Calculated properties

At the transition-state theory on HSE06-D3(BJ)//r²SCAN+rVV10 level, the reaction Si2H6(g) → SiH3* + SiH3* (dissociative adsorption) at two top atoms that surface each other across a trough (bare Si and bare Si) on otherwise H-passivated Si(110) surface (in-plane supercell area 1.25 nm²) (remark: r2SCAN+rVV10 missed its lab check on barriers; a barrierless path may exist) shows a log₁₀ of the rate of crossing the barrier from the gas, per free site, in s⁻¹, at p = 1 Torr and T = 400 °C of 1.8, a log₁₀ of the rate of crossing the barrier from the gas, per free site, in s⁻¹, at p = 1 Torr and T = 600 °C of 2.0, a log₁₀ of the rate of crossing the barrier from the gas, per free site, in s⁻¹, at p = 1 Torr and T = 800 °C of 2.2, a log₁₀ of the rate of crossing the barrier from the gas, per free site, in s⁻¹, at p = 1 Torr and T = 1000 °C of 2.3, a log₁₀ of the first-order rate constant for reaction from the adsorbed state, in s⁻¹, at 400 °C of 8.1 and a log₁₀ of the first-order rate constant for reaction from the adsorbed state, in s⁻¹, at 600 °C of 8.8.
At the r²SCAN+rVV10 level, the reaction In* + 3 HCOOH(g) → In vacancy holding 3 H + In(HCOO)3(g) at a top In atom (originally bonded to 5 O) on adsorbate-free In2O3(111) (bixbyite) (1.78 nm² slab cell) (remark: this method missed its lab check on which materials etch; the last uptake includes an O atom's return to its site) shows an overall reaction energy per atom removed of -0.96 eV.
At the HSE06 on r²SCAN geometries level, a Zn atom (bonded to 4 O; 3.79 Å from the defect) at an O vacancy holding one H (charge -1; as H on metal; the missing O was bonded to 1 In, 1 Ga and 1 Zn; nearest metals Ga at 1.4 Å, In at 1.7 Å, Zn at 2.2 Å, Zn at 3.3 Å and In at 3.5 Å) in InGaZnO4 in the amorphous phase (remark: such values missed their lab check; a learned potential made the glass; metals trap two of the electrons, and in HSE06 such forms are almost never as stable as charge +1) shows a ⁶⁷Zn quadrupole coupling C_Q (eQV_zz/h) of 17.6 MHz.
According to ωB97M-V//r²SCAN+rVV10, the reaction Mo(CO)6 → Mo(CO)5* + CO at a full inhibitor layer of trichloro(propyl)silane (bound by Si(nPr)Cl3 + H* → SiC3H7Cl2* + HCl; 2.7 per nm²), less one molecule per cell, on amorphous Al2O3 with 7.2 OH per 100 Å² of surface (in-plane cell area 1.11 nm²) (remark: not checked against measurements; an unconfirmed saddle; one patch of a glass that a learned potential made; the slab has a lower form) has a transition-state energy relative to the separated reactants of 0.59 eV and a reaction barrier from the adsorbed state of 1.48 eV.
At the r²SCAN+rVV10//rev-vdW-DF2 level, CdCl2-type NiI2 in R-3m, no. 166 (remark: not checked against measurements; open d shells are described poorly without a U) shows a harmonic formation free energy at 200 °C relative to solid Ni and gaseous I2 at 1 bar of -0.358 eV/atom, a harmonic formation free energy at 300 °C relative to solid Ni and gaseous I2 at 1 bar of -0.307 eV/atom and a harmonic formation free energy at 400 °C relative to solid Ni and gaseous I2 at 1 bar of -0.256 eV/atom.
According to optB88-vdW//rev-vdW-DF2, the reaction hfac* → CHC(CF3)O* + CF3CO* on Ru(0001) (hfac: hexafluoroacetylacetonate) (remark: not checked against measurements) has a reaction energy relative to isolated adsorbed species, without coadsorbate interactions of 0.12 eV.
According to r²SCAN, a Sb dopant on a Ca site (Sb(Ca)) in fluorite CaF2 (remark: this charge state isn't settled) has a Bader charge on Sb for defect charge state q = +3 of 3.44 e, a Bader charge on Sb for defect charge state q = +1 of 2.30 e, a Bader charge on Sb for defect charge state q = -1 of 0.88 e, a Bader charge on Sb for defect charge state q = -2 of 0.16 e, a Bader charge on Sb for defect charge state q = -3 of -0.55 e and a Bader charge on Sb for defect charge state q = -4 of -1.31 e.
At the r²SCAN level, a free-standing 0.22 nm thick (110) film of Mo in Im-3m (1 atomic layer, 300 K, current along [1-1-1]) (remark: not checked against measurements; the relaxation wasn't fully converged; magnetic here, unlike the bulk, perhaps spuriously; functionals differ widely on its moments) shows a ballistic conductance per unit width for a Fermi level shift of -0.2 eV of 7.87 G₀/nm, a ballistic conductance per unit width for a Fermi level shift of -0.1 eV of 8.40 G₀/nm, a ballistic conductance per unit width for a Fermi level shift of +0.1 eV of 9.30 G₀/nm and a ballistic conductance per unit width for a Fermi level shift of +0.2 eV of 9.45 G₀/nm.
At the HSE level, an Ar interstitial defect (Ar(i)) in anatase TiO2 in I4_1/amd, no. 141 (using elemental reference phases for the atomic chemical potentials) (remark: a lower state may be missing; the guest may have taken a host atom's site; not checked against measurements) shows a formation energy with the Fermi level at midgap of 5.37 eV, a most stable charge state with the Fermi level at midgap of 2 e and a formation energy at the VBM for charge state +2 of 1.68 eV.
According to r²SCAN, amorphous In-Ga oxide (In:Ga = 1:1) (remark: a learned potential made the glass; not checked against measurements) has an electron effective mass (mean) of 0.237 m0.
According to PBE0-D3(BJ)/SMD//B3LYP-D4 with no outer waters and a literature proton hydration energy, the aqueous half-reaction [VO2(H2O)4]⁺ + e⁻ ⇌ [VO(OH)2(H2O)2] + H2O (remark: the same calculation in ωB97M-V/SMD missed its lab check; the method's mean absolute error on like measurements is 0.38 V) has an E°_red (vs. SHE) of 0.94 V.
At the r²SCAN+rVV10 level, the etch step (*NH)2(*O)Si(OH) + HF(g) → (*NH)2SiF(OH) + *OH (HF breaking the Si-O back bond, with a neighbouring group of the surface as the proton's relay) on amorphous Si2N2O with surface concentrations [NH2] = 1.7 nm⁻², [OH] = 3.4 nm⁻² and [NH] = 3.4 nm⁻² (at the Si atom initially bonded to two O (1.62, 1.66 Å) and two N (1.70, 1.73 Å), 1.66 Å bond cleaved, 1.18 nm² surface cell) (remark: not checked against measurements; its edge-sharing tetrahedra may be unusually reactive; one patch of a glass that a learned potential made; one site of one small amorphous model; the surface is metastable, as it has a lower form) shows an energy of reaction (infinitely separated reactants to product) of -0.56 eV.
At the r²SCAN level, an O vacancy–F complex near the amorphous Al2O3/bixbyite In2O3(001) interface (4.7 Å inside the bixbyite In2O3 layer, measured from interface 1) (remark: one site in one model; not checked against measurements) shows an energy change on passivation, with atoms drawn from or returned to molecular F2 and the Fermi energy at the bandgap center of bixbyite-phase In2O3 (negative if energy is released) of -4.26 eV and a passivation reaction energy (negative if exothermic) from HF, releasing 1/2 H2 (Fermi level at mid-gap of bixbyite In2O3) of -1.44 eV.
According to r²SCAN, a substitutional H on an O site in amorphous gallium zinc oxide (Ga/Zn = 1/2) (charge state 0, H bonded to Ga (1.64 Å) and Zn (1.73 Å), closest O 2.48 Å away from H) (remark: a learned potential made the glass) has a H Bader charge of -0.44 e.
According to r²SCAN+rVV10, initially bare Al(111), after adsorbing 3.6 S per nm² (0.83 nm² cell) has a broken back-bond count per simulation cell of 0.0.
At the r²SCAN+rVV10 level, monoclinic Hf0.5Zr0.5O2, space group P21/c, doped with calcium (6.25% of cation sites) and containing 3.12% compensating oxygen vacancies (in-plane cell vectors of the polar phase's (001) plane scaled by -2% biaxial strain, own orientation of lowest energy, one special quasi-random Hf15Zr15Ca2O62 cell) shows a mean Z* of Ca of 2.59 e, a mean Z* of Hf of 5.13 e, a mean Z* of Zr of 5.20 e and a mean Z* of O of -2.58 e.
According to ωB97M-V//ωB97X-D3(BJ), the gas-phase dissociation PH2Ph⁺ → PH2 + Ph⁺ (remark: not checked against measurements) has a D(0 K) of 3.29 eV.
At the CCSD(T)//ωB97X-D3(BJ) level, the gas-phase dissociative electron attachment e⁻ + MeNHNH2 → NHMe⁻ + NH2 (parent molecule: methylhydrazine) (remark: not checked against measurements) shows a reaction threshold energy from thermochemistry at 0 K of 2.22 eV.
At the ωB97M-V//r²SCAN+rVV10 level, AlMe2(OiPr) adsorbed on Si0.5Ge0.5(100), with OH on each dimer's Si and H on its Ge, on alternate sides of the row (coverage 0.82 per nm², reacted: AlC5H14O2 (with OH from the surface, on Si)) (remark: not checked against measurements; one random arrangement of the alloy; counts from the monomer, though the vapour can be largely dimers; other products may be lower) shows an E_ads for reactive adsorption from the gas phase (negative if exothermic) of -1.68 eV.
According to LAK on r²SCAN geometries, an O atom (bonded to 1 Ga and 2 Zn; 2.91 Å from the defect) at an O vacancy holding two H (charge +2; as one H on metal and a hydroxyl; the missing O was bonded to 2 Ga and 1 Zn; nearest metals Ga at 1.8 Å, Zn at 1.9 Å, Ga at 2.0 Å, Ga at 3.2 Å and Ga at 3.4 Å) in In-Ga-Zn oxide (amorphous, 1:1:4 metal atomic ratio) (remark: such values missed their lab check; a learned potential made the glass; the sign means little, as η is near 1) has a C_Q (e²qQ/h) of ¹⁷O of -3.99 MHz.
According to r²SCAN-D4//ωB97X-D3(BJ), the gas-phase ligand exchange Ir(acac)(CO)2 + BCl3 → IrCl(CO)2 + BCl2OC(CH3)(CHC(CH3)(O)) (acac: acetylacetonate) (remark: not checked against measurements) has a molar reaction enthalpy ΔrH at T = 298 K of -7.5 kJ mol⁻¹.
At the r²SCAN with semicore states level, the 42 In atoms in In-Ga-Zn oxide (amorphous, 3:1:1 metal atomic ratio) (quenched structure 3, no defects) (remark: such values missed their lab check, which had only other elements; a learned potential made the glass) shows a mean absolute ¹¹⁵In NQCC (C_Q) over all In nuclei of 212 MHz, a mean abs(C_Q) of ¹¹⁵In (18 sites, In–O CN = 5) of 234 MHz and a mean abs(C_Q) of ¹¹⁵In (23 sites, In–O CN = 6) of 193 MHz.
According to r²SCAN with HSE06 band edges, a Fe interstitial defect (Fe(i)) in monoclinic Ga2O3 (optimal growth conditions for doping, Fe at 0 eV on a chemical-potential scale where the pure element is 0) (remark: a lower state may be missing; an unsure finite-size correction; not checked against measurements) has a formation energy at the VBM for charge state +5 of -5.73 eV, a formation energy at the VBM for charge state +4 of -5.73 eV, a formation energy at the VBM for charge state +3 of -5.18 eV and a formation energy with the Fermi level at midgap of 1.12 eV.
According to r²SCAN-D4//ωB97X-D3(BJ), the gas-phase dissociation CrH2 → CrH + H (remark: not checked against measurements) has a bond cleavage energy at 0 K of 2.07 eV.
At the r²SCAN+rVV10 level, pseudomorphic Rh/Ta(110) (θ = 1 ML) shows a surface work function of 4.40 eV, a closest film–substrate contact to Ta, first film layer of 2.55 Å, a Bader partial charge per atom in the first layer of -0.60 e, a surface-layer spin moment per atom, magnitude, from Hirshfeld analysis of 0.00 Bohr magnetons and a first moment of the top layer's d-projected DOS relative to EF of -1.66 eV.
According to r²SCAN, B at the coincidence interface of W(001) with TiN(001) (one solute atom per 0.80 nm², matched at 8:9 surface cells, rotated by 45°, TiN strained by -0.2% and -0.2%) (remark: this method missed its lab check; an idealized interface, with no sites tried inside the TiN) has a Rice-Wang change in cleavage work per impurity atom (negative when embrittling), impurity left on the TiN side of the cleaved interface of 3.46 eV and a ΔW_sep/A, solute on the TiN fracture surface of 0.69 J/m^2.
At the transition-state theory on r²SCAN+rVV10 level, the reaction O-H* + SiH2(NEt2)2 → O-SiH(NEt2)2* + H2 (SiH2(NEt2)2 = bis(diethylamino)silane) on methyl-functionalized amorphous SiO2 (model of SiOCH) with 2.8 Si-CH3/nm² and 1.4 OH/nm² (lateral cell area 1.45 nm², under 10 Pa of gas) (remark: this method missed its lab check on sticking probabilities; one patch of a glass that a learned potential made; the slab may have a lower form; with estimated vibrations) shows a log10 of the net turnover frequency in s⁻¹ at 150 °C, neglecting competing reactions of -9.8, a log10 of the net turnover frequency in s⁻¹ at 250 °C, neglecting competing reactions of -8.6, a log10 of the net turnover frequency in s⁻¹ at 350 °C, neglecting competing reactions of -7.8 and a log10 of the net turnover frequency in s⁻¹ at 450 °C, neglecting competing reactions of -7.2.
At the HSE06 on r²SCAN geometries level, an H atom (neighbours Zn at 1.74 Å (which has 3 O), Zn at 1.85 Å (4 O), In at 2.13 Å (6 O); nearest O at 2.18 and 2.34 Å) with the most spin in its sphere at interstitial H (charge 0; as H on metal; nearest metals Zn at 1.7 Å, Zn at 1.9 Å, In at 2.1 Å, In at 2.7 Å and Zn at 3.1 Å) in amorphous In-Zn-O with In:Zn = 1:3 (remark: a learned potential made the glass; the structure isn't a minimum in HSE06; this form is never the stable one in HSE06) shows a site-projected s spin magnetisation (PAW sphere) of 0.202 electrons.
At the r²SCAN+rVV10 level, rutile-phase TiO2 (P21/c phase under (101) epitaxial strain to match RhO2) (remark: not checked against measurements) shows a mean Ti–X distance (X = bonded atom) of 1.946 Å, a length of the shortest bond to any titanium atom of 1.937 Å, an effective number of nearest neighbors around Ti of 6, a maximum atomic displacement of Ti relative to its ideal position of 0.00 Å and a maximum atomic displacement of O relative to its ideal position of 0.05 Å.
At the HSE06-D3(BJ)//r²SCAN+rVV10 level, the reaction In* + 3 F* + PMe3(g) → In vacancy + InF3(PMe3)(g) at a top In atom (originally bonded to 6 F) on InF3(01-12) (1.17 nm² slab cell) (remark: not checked against measurements) shows an overall reaction energy per atom removed of 3.14 eV.
At the r²SCAN+rVV10 level, a shorted capacitor of tetragonal (P4mm) PbTiO3 (001) between Pt(001) electrodes (17 cation planes thick, ending in PbO, fcc Pt strained to fit the film, abrupt single-domain model, with Sr in place of all the outermost cations at its top interface, at the bottom electrode) (remark: this method missed its lab check; carriers spilled into the film in r2SCAN+rVV10, so barriers and fields reflect a pinned band edge, not the interface; includes any change in the interface's bonding) shows a ferroelectric modulation of the electron barrier height (polarisation away from minus towards the electrode) of 0.25 eV, a ΔφBn on switching P from pointing toward the electrode to pointing away from it, scaled to the thick-film limit of 0.32 eV and a screening length λ_eff of 0.015 Å.
According to r²SCAN+rVV10, GaMe3 adsorbed on bare α-MoO3(010) (non-dissociative adsorption, θ = 0.77 nm⁻²) (remark: the gap nearly closes, so it's sensitive to the cell and method; at best metastable, as a reacted form is lower in r2SCAN+rVV10) has a slab deformation energy of 0.04 eV, an adsorbate deformation energy of 0.06 eV, a ΔE_int of the deformed adsorbate and slab of -0.66 eV and a nonlocal vdW term of the adsorption energy of -0.33 eV.